Task: estimate the DFT-HSE06 result for potassium tetrabromoindate (KInBr4) in Pnna, No. 52.
Answer: net magnetic moment 0.00 μB/atom

Q: What does DFT-r2SCAN give for In8Se in I4/mmm?
A: The net magnetic moment is 0.00 μB/atom.

Q: What does vdW-DF3-opt2 give for Nb3W2Mo4 in P-3m1?
A: The net magnetic moment is 0.00 μB/atom.

Q: What does optB86b-vdW give for TiTaSe in P4/nmm?
A: The net magnetic moment is 0.00 μB/atom.

Task: estimate the DFT-r2SCAN result for Sc3Cu4Si4 in Immm, No. 71.
Answer: net magnetic moment 0.00 μB/atom

Q: What does r2SCANh give for magnesium zirconate (MgZrO3) in R3c, No. 161?
A: The net magnetic moment is 0.00 μB/atom.

Q: What does DFT-r2SCAN give for Hf5GaSn3 in P63/mcm?
A: The net magnetic moment is 0.00 μB/atom.

Q: What does DFT-r2SCAN give for ZnSc2Se4 in Fd-3m?
A: The net magnetic moment is 0.00 μB/atom.

Q: What does DFT-HSE06 give for Cs2Zn3F8 in C2/m, No. 12?
A: The net magnetic moment is 0.00 μB/atom.

Task: estimate the DFT-r2SCAN result for Ca4GaSn3 in Pmm2, No. 25.
Answer: net magnetic moment 0.00 μB/atom

Task: estimate the DFT-HSE06 result for Y9Sc2Ga3S21 in R3, No. 146.
Answer: net magnetic moment 0.00 μB/atom

Q: What does r2SCAN+rVV10 give for Sr3GaN3 in P63/m, No. 176?
A: The net magnetic moment is 0.00 μB/atom.